We ran mBJ on orthorhombic HgAg₂SI₂ (Cmc2₁) and found that its hole mass (harmonic mean over directions) is 4.410 m_e.